First-principles data

Compound & Symmetry & Theory & Mean distance from the V site to its 10 nearest neighbours [Å] \\
\hline
MoVZrSi6 & P2 & DFT-PBEsol & 2.648 \\
ordered VGe$_{0.5}$Si$_{1.5}$ & #5 & DFT-r2SCAN & 2.604 \\
W$_2$VSi$_6$ & #12 & DFT-PBE & 2.582 \\